Simulation summary

We ran r²SCAN+D3(BJ) on Br substituting for Se (site 1 of 5) in Hf3SSe5 in P3m1 (1 in 20) and found that its a is 3.726 Å, its lattice constant c is 18.51 Å, its average distance from the dopant site to its 3 nearest neighbors is 2.785 Å and its change in cell volume per atom is -0.206 %.
We ran DFT (LDA) on the In4NP2As (11-20) surface in R3m, rhombohedral (4.1 Å film) and found that its conduction band minimum below the vacuum level is 3.84 eV.
We ran DFT-PBEsol on SrPb3 in Pm-3m (remark: doubtful) and found that its electronic DOS in a window of about ±0.4 eV centered on the Fermi energy is 0.452 states/eV per atom.
We ran DFT-PBEsol on a neutral H interstitial (H_{i}) in InGa2Al3N6 in P3m1, trigonal (36-atom cell) and found that its max. displacement of host atoms is 0.548 Å.
We ran HSEsol on the hexagonal InN (11-20) surface (5.4 Å film) and found that its theoretical lowest direct bandgap is 1.170 eV. As measured, bulk InN (P63mc) has a band gap of 0.7 eV (approximate).
When a neutral H interstitial (H_{i}) in Sn2GeSiO8 in Cmmm, orthorhombic (24-atom cell, from the pure elements) is calculated with AM05 (remark: doubtful: it includes the strain energy of another functional's geometry), the E_form is 0.71 eV.
When Ge5C7 in Cm is calculated with PET-MAD-S 1.6 (machine-learned potential), the Hill shear modulus is 52.03 GPa, the Hill-averaged Young's modulus is 135.8 GPa, the maximum phonon frequency at Γ (simulation cell) is 1578 cm-1, the Poisson's ratio (Voigt–Reuss–Hill average) is 0.305, the polycrystalline longitudinal sound velocity is 6.091 km/s and the speed of sound (shear waves, polycrystal) is 3.228 km/s.
When Hg2PBr in R3m, rhombohedral is calculated with revPBE, the heat of formation is -0.27 eV atom⁻¹.
When a neutral Hf-on-Ti antisite defect (Hf_{Ti}) in ordered Hf0.5Ti0.5O2 in C2/m, monoclinic (36-atom cell, from the pure elements) is calculated with SevenNet-0 (machine-learned potential), the E_form is -1.35 eV.
When F incorporated on the O sublattice (F_{O}) (next to 2 Li and 1 Ta) in LiTaO3 in Cmcm, orthorhombic (16.7% F) is calculated with DFT-PBE (remark: doubtful), the net spin magnetisation per cell is 0.214 μ_B and the highest spin magnetic moment among all atomic sites is 0.081 μ_B.
When LiAg3H4F8 in R-3m, rhombohedral is calculated with SevenNet-l3i5 (machine-learned potential), the stiffness matrix element C44 is 4.90 GPa, the maximum phonon frequency at Γ (simulation cell) is 1577 cm-1 and the alloy formation enthalpy from the R-3m parent compounds AgHF2 and LiHF2 is 15.48 meV/atom.
We ran DFT-PBE on a neutral N-on-C antisite in Hf4C3N in Pm-3m (32-atom cell) and found that its electronic DOS in a window of about ±0.4 eV centered on the Fermi energy is 0.188 states/eV per atom.
We ran optB88-vdW on a two-dimensional structure of orthorhombic MoO3 (2 layers) and found that its IP is 8.72 eV. As measured, MoO3 (Pnma) has an ionisation energy of 9.5 eV.
When the B1 VC (001) surface (18.5 Å film) is calculated with revPBE, the work function φ is 4.08 eV. Experiment gives VC (Fm-3m) a work function of 3.85 eV (298 K).
When a two-dimensional structure of ordered TiS1.5Se0.5 in Cm, monoclinic (1 layer) is calculated with PBE+D3(BJ), the IP is 6.25 eV.
When the (100) surface of LaSbTe in P4/nmm (10.9 Å film) is calculated with DFT (LDA), the electronic DOS in a window of about ±0.2 eV centered on the Fermi energy is 0.440 states/eV per atom.
When the KNaTe (001) surface in Pnma, orthorhombic (18.5 Å film) is calculated with HSE06@PBE, the IP is 4.04 eV.
We ran HSE03 on the In5P2AsSb2 (11-20) surface in R3m, rhombohedral (8.7 Å film) and found that its conduction band minimum below the vacuum level is 3.81 eV.
We ran DFT-PBEsol on FeNiAs4 in R-3m, rhombohedral and found that its atomic volume is 15.7 A^3/atom.
When a neutral Ag vacancy (V_{Ag}) in AgCrS2 in R3m, rhombohedral (28-atom cell, from the pure elements) is calculated with DFT (LDA) (remark: doubtful: it includes the strain energy of another functional's geometry), the E_form is 0.28 eV.
We ran DFT-PBEsol on the (11-20) surface of GaAl2Sb3 in P3m1 (4.4 Å film) and found that its theoretical band gap E_g is 1.35 eV.
We ran DFT-PBEsol on Si incorporated on the Ga sublattice (Si_{Ga}) (site 1 of 2) in InGa2AlO6 in Cm, monoclinic (1 in 6) and found that its substitution energy is -0.99 eV.
When TiCuAl3 in P3m1, trigonal is calculated with PET-OMat-S (machine-learned potential), the atomic volume is 16.6 A^3/atom.
When the pyrite-type SnO2 (001) surface (10.2 Å film) is calculated with DFT (LDA), the conduction band minimum below the vacuum level is 7.01 eV. Measurements on SnO2 (P42/mnm) find an electron affinity of 4.5 eV.